the reaction Ir(CH2CHCHCH2)Cp(g) + 10 H2O(g) → Ir(s) + CH2CHCHCH2(g) + 5 CO2(g) + 25/2 H2(g) was studied in ωB97M-V with measured sublimation enthalpies (remark: this method missed its lab check), where its reaction enthalpy at 298 K equals 3.34 eV.